rhombohedral aluminum trifluoride, Crᵢ by r2SCAN meta-GGA (remark: may be far off, from a poor partition) -> chromium Bader net charge at a total defect charge of +2 1.63 e, chromium Bader net charge at a total defect charge of +1 0.97 e
ZnInGaO4 [R3m], interstitial Cr by r2SCAN meta-GGA -> chromium Bader net charge at a total defect charge of +3 1.76 e
HfZrO4 [P21], Cr on Hf's site, an ordered alloy by r2SCAN meta-GGA -> chromium Bader net charge at a total defect charge of +2 2.28 e, chromium Bader net charge at a total defect charge of +1 2.18 e, chromium Bader net charge at a total defect charge of 0 2.07 e, chromium Bader net charge at a total defect charge of -1 1.88 e, chromium Bader net charge at a total defect charge of -2 1.52 e
monoclinic ordered Ga₀.₁₂₅Al₀.₈₇₅N [Cm], Cr_Ga, chemically ordered alloy by r2SCAN meta-GGA -> chromium Bader net charge at a total defect charge of +3 1.91 e, chromium Bader net charge at a total defect charge of +2 1.84 e, chromium Bader net charge at a total defect charge of +1 1.75 e, chromium Bader net charge at a total defect charge of 0 1.59 e, chromium Bader net charge at a total defect charge of -1 1.28 e, chromium Bader net charge at a total defect charge of -2 0.86 e
cubic ordered In₀.₇₅Al₀.₂₅As [P-43m], Cr_In, chemically ordered alloy by r2SCAN+rVV10 -> chromium Bader net charge at a total defect charge of +1 1.04 e, chromium Bader net charge at a total defect charge of 0 1.04 e, chromium Bader net charge at a total defect charge of -1 0.95 e
anatase TiO2 [I41/amd], Cr on Ti's site by r2SCAN meta-GGA (remark: this charge state isn't settled) -> chromium Bader net charge at a total defect charge of +3 2.31 e
zinc telluride (ZnTe), Crᵢ by r2SCAN+rVV10 -> chromium Bader net charge at a total defect charge of +2 0.95 e, chromium Bader net charge at a total defect charge of +1 0.76 e
cubic dicopper oxide (Cu₂O) [Pn-3m], Crᵢ by r2SCAN meta-GGA -> chromium Bader net charge at a total defect charge of 0 1.01 e
2H-tungsten(IV) selenide [P6₃/mmc], Cr_W by r2SCAN+rVV10 (remark: this charge state isn't settled) -> chromium Bader net charge at a total defect charge of 0 1.03 e
tetragonal lead titanium oxide, Crᵢ by r2SCAN meta-GGA -> chromium Bader net charge at a total defect charge of +5 1.93 e, chromium Bader net charge at a total defect charge of +4 1.86 e, chromium Bader net charge at a total defect charge of +3 1.64 e, chromium Bader net charge at a total defect charge of +2 1.39 e
c-boron nitride, Crᵢ by r2SCAN meta-GGA -> chromium Bader net charge at a total defect charge of +3 1.40 e, chromium Bader net charge at a total defect charge of +2 1.11 e, chromium Bader net charge at a total defect charge of +1 0.83 e, chromium Bader net charge at a total defect charge of 0 0.61 e
zinc-blende GaSb [F-43m], Cr on Ga's site by r2SCAN+rVV10 -> chromium Bader net charge at a total defect charge of 0 0.76 e, chromium Bader net charge at a total defect charge of -1 0.69 e